DFT results

With r2SCAN+rVV10, we obtain for K3CuSe2 in R-3c an energy of formation of -1.04 eV/atom.
With DFT (r2SCAN), we obtain for SrPdO3 in Cmcm (600 K) a frequency below which heat is carried (50%) of 105 cm-1 and a frequency below which heat is carried (90%) of 269 cm-1.